| Crystal | Space group | Case | Functional | Remark | Formation energy [eV] |
|---|---|---|---|---|---|
| Mo3Se3I | R-3 | neutral I-on-Mo antisite, 28-atom cell, from the pure elements | r2SCAN+SOC | doubtful: it includes the strain energy of another functional's geometry | 4.66 |
| hexagonal VNi2Ga | P63/mmc, #194 | v_Ga[0] center, 32-atom cell, from the pure elements | HSE06 | doubtful: it includes the strain energy of another functional's geometry | 2.99 |
| tetragonal CaLa4Te5 | I4/m, #87 | C_i[0] center, 30-atom cell, from the pure elements | PBEsol | - | 1.59 |
| tetragonal Ca2HfPt4Ga3 | P-4m2, #115 | V_Pt[0] center (site 1 of 3), 30-atom cell, from the pure elements | HSE06 | doubtful: it includes the strain energy of another functional's geometry | 2.24 |